Task: estimate the SG4 result for As1 Ni6 Ti1 (space group #123) (same cell size and shape as TiNi6Sb).
Answer: density of states within about 0.2 eV of the Fermi energy 0.598 states/eV per atom

Task: estimate the HSE06 result for Fe2MnNi4 (space group Imm2).
Answer: density of states within about 0.2 eV of the Fermi energy 0.307 states/eV per atom, spin polarisation in the vicinity of the Fermi level -36.75 % and largest atomic spin magnetic moment 3.703 Bohr magnetons

Q: What does PBEsol give for N3 Y4 (space group #166) (external pressure of 8 GPa)?
A: The calculated energy band gap is 0.00 eV.

Task: estimate the r²SCAN result for C1 N1 Ta1 W1 (space group #156).
Answer: volume 10.8 Å^3/atom

Task: estimate the r²SCAN result for Cd1 Cu4 Hg1 I8 (space group #38).
Answer: direction-averaged hole mass mh (harmonic mean) 0.590 m_0

Q: What does PBEsol give for CsCl-type FeAl (under biaxial strain of -0.8% in the (111) plane)?
A: The lattice parameter along the a axis is 2.834 Å, the crystal density is 6.045 g/cm3, the average distance from each atom to its closest neighbor is 2.448 Å, the shortest Al–neighbor distance in the first coordination shell is 2.448 Å, the maximum distance from Al to its first-shell neighbors is 2.473 Å and the εzz (z normal to the (111) plane) is 0.372 %.
As measured, unstrained FeAl (CsCl type, Pm-3m) has a = 2.909 Å. As measured, unstrained FeAl (Pm-3m) has a density of 5.56 g/cm³.

Q: What does HSE06 give for Cd2 Hg2 S2 Se3 Zn1 (space group #8)?
A: The volume is 26.5 Å^3/atom.

Q: What does PBEsol give for Ag3 Au1 In8 (space group #72)?
A: The formation energy is -0.09 eV atom⁻¹.

Q: What does DD-r²SCANH give for B2 O7 Pb2 Si1 (space group #113)?
A: The calculated energy band gap is 4.85 eV.

Task: estimate the r²SCAN result for As2 Mo2 P1 (space group #8).
Answer: density of states within about 0.2 eV of the Fermi energy 0.262 states/eV per atom

Task: estimate the r²SCAN result for Mg2 S4 Ti1 (space group #164).
Answer: θD from the mean sound velocity 356.5 K

Task: estimate the GLLB-SC result for P6 Pt1 Sr1 (space group #12).
Answer: electron effective mass m* 0.48 m_0

Q: What does r²SCAN give for Mg4 Pt1 Rh1 (space group #65)?
A: The volume is 17.2 Å^3/atom.

Task: estimate the r²SCAN result for CuTaVO6 (space group P-1) (P-1 order with 33% unlike pairs) (remark: not the ground state).
Answer: magnetization M 0.11 μB per atom

Task: estimate the r²SCAN+D3(BJ) result for C17H22B10 (space group #2) (external pressure of 0.5 GPa) (remark: doubtful).
Answer: direction-averaged hole mass mh (harmonic mean) 4.181 m_0

Task: estimate the vdW-DF-cx result for Au1 Hg1 La2 Si2 (space group #187).
Answer: density of states within about 0.2 eV of the Fermi energy 0.786 states/eV per atom

Task: estimate the r²SCAN result for Ga2Al2B3As7 (space group R3m) (at 5 GPa).
Answer: volumetric strain -4.897 %

Q: What does HSE06 give for Cd1 Hg3 Mg4 S2 Se6 (space group #8) (-1% uniaxial deformation along [010])?
A: The lattice parameter along the a axis is 28.57 Å, the unit cell dimension b is 4.211 Å, the lattice parameter c is 7.397 Å, the crystal density is 5.214 g/cm3, the average distance from each atom to its closest neighbor is 2.561 Å and the shortest S–neighbor distance in the first coordination shell is 2.452 Å.

Task: estimate the rVV10 result for Ag2 I6 Ir1 (space group #148).
Answer: density of states within about 0.2 eV of the Fermi energy 0.955 states/eV per atom, polycrystalline shear modulus in the Voigt-Reuss-Hill approximation 8.72 GPa, Hill Young's modulus EH 23.47 GPa, c11 47.52 GPa, c12 25.86 GPa and c13 16.37 GPa

Q: What does PET-OMat-S (machine-learned potential) give for Ru3Co2Al5 (space group R-3m) (at 3 GPa)?
A: The volume is 12.6 Å^3/atom.

Q: What does PBEsol give for Ga1 La1 Rh1 (space group #189)?
A: The formation energy is -0.79 eV atom⁻¹.

Q: What does PET-MAD-S 1.6 (machine-learned potential) give for Ta3 Zn1 (space group #223)?
A: The polycrystalline shear modulus in the Voigt-Reuss-Hill approximation is 59.59 GPa, the Hill Young's modulus EH is 158.9 GPa, the c11 is 289.4 GPa, the c12 is 93.86 GPa, the c44 is 42.27 GPa and the VRH Poisson's ratio is 0.334.

Task: estimate the HSE06+D3 result for Bi2 Te3 (space group #164) (under biaxial strain of +1% in the (0001) plane).
Answer: lattice parameter along the a axis 4.408 Å, lattice parameter c 10.70 Å, crystal density 7.384 g/cm3, average distance from each atom to its closest neighbor 3.091 Å, shortest Te–neighbor distance in the first coordination shell 3.051 Å and maximum distance from Te to its first-shell neighbors 3.251 Å
In the lab, unstrained Bi2 Te3 (tetradymite, R-3m) shows a density of 7.73 g/cm³.

Q: What does LDA give for Ge1 Pd1 Ti1 (space group #189) ([1-100] axis strained by +2%, remaining dimensions unchanged)?
A: The density of states within about 0.2 eV of the Fermi energy is 0.543 states/eV per atom.